Computed values

## PdCo19B8P4 (space group C2/m)
r2SCAN results
near-Fermi-level density of states (DOS, window half-width ≈ 0.4 eV): 0.557 states/eV per atom
spin polarisation of the electronic states near the Fermi level: -37.86 %
maximum site-projected spin moment: 1.339 μB

## Heusler Ni2LiGe, Mn substituting for Ni, 1/16 substitution
r2SCAN results
near-Fermi-level density of states (DOS, window half-width ≈ 0.4 eV): 0.518 states/eV per atom
spin polarisation of the electronic states near the Fermi level: -8.38 %
net magnetic moment of the simulation cell (spin only): 6.008 μB
maximum site-projected spin moment: 3.705 μB

## In5N2As3 (space group Imm2)
HSE06 results
near-Fermi-level density of states (DOS, window half-width ≈ 0.4 eV): 0.025 states/eV per atom

## ordered CaHf0.5Zr0.5Sb2 (space group P2/m), neutral Hf on the Zr site, 32 atoms/cell
r2SCAN results
near-Fermi-level density of states (DOS, window half-width ≈ 0.4 eV): 0.204 states/eV per atom

## HfCrSi (space group Pnma)
PBEsol results
near-Fermi-level density of states (DOS, window half-width ≈ 0.4 eV): 0.696 states/eV per atom

## Ti3NbCo8 (space group Cm), Zr substituting for Ti (next to 12 Co and 4 Ti), 1 in 9
HISS results
near-Fermi-level density of states (DOS, window half-width ≈ 0.4 eV): 0.790 states/eV per atom

## RhNb2S6, ultrathin sheet
PBEsol results
near-Fermi-level density of states (DOS, window half-width ≈ 0.4 eV): 0.379 states/eV per atom

## Pd2YMg (space group P4/mmm)
mBEEF results
near-Fermi-level density of states (DOS, window half-width ≈ 0.4 eV): 0.392 states/eV per atom

## BaLaGeSn (space group Amm2)
AM05 results
near-Fermi-level density of states (DOS, window half-width ≈ 0.4 eV): 0.760 states/eV per atom

## InPtPdCa2 (space group C2)
PBEsol results
near-Fermi-level density of states (DOS, window half-width ≈ 0.4 eV): 0.400 states/eV per atom
modulus of rigidity (Hill average): 29.24 GPa
E_VRH: 77.13 GPa
highest Γ-point phonon frequency of the simulation cell: 206.7 cm⁻¹
enthalpy of mixing ΔH_mix from the C2/c end members Ca2Pt2In and Ca2Pd2In: -2.604 meV atom⁻¹
Hill-averaged Poisson ratio: 0.319

## Nb3Te4 (space group P6_3/m), Au substituting for Nb, dopant: Au, 16.7%
HSE06 results
near-Fermi-level density of states (DOS, window half-width ≈ 0.4 eV): 0.312 states/eV per atom

## Ga9Cu2Sc3 (space group C2/m), Y substituting for Sc (next to 2 Cu and 10 Ga), 1/6 substitution
r2SCAN results
near-Fermi-level density of states (DOS, window half-width ≈ 0.4 eV): 0.324 states/eV per atom

## WTaS2Te2 (space group P-6m2), Bi substituting for Te, 1/8 substitution
r2SCAN+D3(BJ) results
near-Fermi-level density of states (DOS, window half-width ≈ 0.4 eV): 0.465 states/eV per atom

## Fe3As (space group Pm-3n)
r2SCAN results
near-Fermi-level density of states (DOS, window half-width ≈ 0.4 eV): 0.555 states/eV per atom
spin polarisation of the electronic states near the Fermi level: -32.28 %
maximum site-projected spin moment: 2.777 μB

## RuO3 (space group P6_322)
r2SCAN results
near-Fermi-level density of states (DOS, window half-width ≈ 0.4 eV): 0.434 states/eV per atom

## NiPdSrSb2 (space group P4/nmm), neutral Ni on the Pd site, 30 atoms/cell
MS2 results
near-Fermi-level density of states (DOS, window half-width ≈ 0.4 eV): 0.538 states/eV per atom